Computed values

NaTaO2 [P63/mmc], (0001) surface by r2SCAN -> E_vac − E_VBM 2.8 eV
ZnGa2SnAs4 [I-4], start: r²SCAN, carriers: electrons by G0W0@r2SCAN -> m_e* (G0W0, lightest direction) 0.05 m0, maximum eigenvalue of the G0W0 electron effective mass tensor 0.06 m0, assured G0W0 electron DOS effective mass 0.05 m0, G₀W₀ conduction-band complexity factor 0.9, assured n-type complexity factor calculated with G0W0 0.9
TmAgTe2 [P-3m1] by PBEsol, with the gap widened to HSE06's (remark: 4f levels left out) -> ε_∞ (scissor-corrected to the HSE06 gap) 12.1, static relative permittivity ε_r with the bandgap opened to match HSE06 28.0
FeTi₄W₂Si₄N₁₃ [P2₁/m] by r2SCAN -> site magnetic moment (max.) 3.31 μ_B, saturation magnetic polarisation J_s 0.00 T, absolute spin polarisation at the Fermi level 0.00 %, energy of the lowest non-ferromagnetic order relative to the ferromagnetic state -24 meV per magnetic atom
Nb2CH [R-3m], spin-orbit: if heavy by r2SCAN with the coupling to phonons -> γ (r2SCAN, with SOC correction if any) 5.40 mJ/(mol K²)
Ti4GeB4N [P-6m2] by r2SCAN -> B_0 220 GPa
Cu2CoAlO4 [P-3m1], temperature: 300 by r2SCAN -> κ_L along the highest-κ direction at 300 K (r2SCAN, BTE) 85.22 W/(m K), Tr(κ_L)/3 of the isotopically pure material at 300 K (BTE, r2SCAN functional) 78.91 W/(m K), four-phonon (4ph) share of scattering among the phonons responsible for heat transport at 300 K from the Peierls–Boltzmann equation in r2SCAN 7.8 %, Λ_50 at 300 K (phonon BTE, r2SCAN) 104.0 nm, lattice thermal conductivity along the a axis at 300 K from the Boltzmann transport equation with r2SCAN 73.65 W/(m K), component of the lattice thermal conductivity tensor along b at 300 K (DFT-r2SCAN, BTE) 73.65 W/(m K)
AcCd₂Al₂ [I4/mmm], spin-orbit: if heavy by the bands' velocities (r2SCAN, with PBEsol's spin-orbit correction) -> r2SCAN plasma frequency 4.50 eV
Ba2Os3IrB4 [P-4m2] by r2SCAN, with independent particles -> extinction coefficient k of the film at 248 nm 1.69, film n at 248 nm 2.63
Sb₂TeS₂ [Pnma], temperature: 900, bands: hse06, carriers: holes, doping: 19 by r2SCAN's bands fitted to HSE06's (with spin-orbit coupling) -> band-gap energy of the bands employed, from HSE06 with spin-orbit coupling (SOC) 1.59 eV
KCdCl3 [Pnma] by r2SCAN+rVV10 -> mean atomic volume 26 A^3/atom
CdZnGa3As3S2 [Cm] by r2SCAN -> shear modulus G 37 GPa, Young's modulus 94 GPa
BaNbF₇ [P2₁/m], gap: HSE06, wavelength: 589, thickness: 500 by r2SCAN+rVV10 -> computed Kane energy E_P of the lowest direct interband transition 0.02 eV
In₃S₄ [Fd3̄m], spin-orbit: if heavy by isotropic Eliashberg theory in r2SCAN -> isotropic Migdal–Eliashberg critical temperature 12.4 K
BC₂N [R3m], carriers: holes by a thermal average over PBEsol's bands (fitted to HSE06's, with spin-orbit coupling) -> conductivity effective mass of holes from the HSE06 band structure 0.455 m0
rock-salt magnesium monosulfide [Fm3̄m], wavelength: 193 by HSE06 with independent particles, at long wavelengths -> independent-particle refractive index n(λ → ∞) from the HSE06 band structure 2.22, long-wavelength birefringence in the independent-particle approximation with HSE06 bands 0.000 [experiment: refractive index 2.271 (at 589 nm, 298 K)]